Simulation summary

Formula  Space group  System  experimental value  Functional  Remark  Result
Au3In2Sb  C2/m, #12  -  -  DFT (PBEsol)  -  formation energy per atom 0.0 eV atom⁻¹
Sn4Ge5C  R3m, #160  -  -  PET-MAD-S 1.6 (machine-learned potential)  without LO-TO splitting  highest optical phonon frequency at Γ 600 cm-1
AlB2N3  Cmcm  at 4 GPa  -  vdW-DF  -  calculated band-gap energy 2.8 eV
Pb4SnS3Te2  I4mm, #107  ε_[110] = -2%, uniaxial  -  PET-MAD-S 1.6 (machine-learned potential)  -  cell volume per atom 29 A^3/atom
Sc2InAl2N5  Immm, #71  ε_[100] = +3%, uniaxial  -  r²SCAN+rVV10  -  calculated minimum vertical band gap 2.218 eV
CaCdCo4O8  F-43m, #216  biaxial ε_∥ = +1%, (001) plane  -  SevenNet-0 (machine-learned potential)  -  cell volume per atom 11 A^3/atom
Sc3AlN4  P21/m  -3.6% biaxial strain in the (001) plane  -  optB88-vdW  doubtful: the gap is so narrow that the bands may be crossed or inverted  calculated band-gap energy 0.1 eV
MgCdF4  Cmmm, #65  +3% biaxial strain in (010), no Poisson relaxation  -  DFT (PBE)  -  calculated band-gap energy 3.9 eV
TaSiCSn  P3m1, #156  at a pressure of 20 GPa  -  DFT (PBEsol)  -  cell volume per atom 15 A^3/atom
hexagonal lanthanum sesquioxide  -  biaxial ε_∥ = +1.5%, (0001) plane  unstrained La2O3 (P-3m1): electronic permittivity 4 (refractive index squared), refractive index 2  revPBE  -  frequency of the lowest Γ-point optical mode (negative values denote imaginary frequencies) 93.25 cm-1; direction-averaged optical dielectric constant 4.746; directionally averaged long-wavelength refractive index 2.179; Δn (n_e − n_o) -0.017
WMoN2  Pmm2  -2% biaxial strain in the (100) plane  -  r2SCAN meta-GGA  -  cell volume per atom 10 A^3/atom
Sn3SiO8  R-3, #148  in the Sn3GeO8 lattice  -  DFT (PBEsol)  without LO-TO splitting  highest optical phonon frequency at Γ 644 cm-1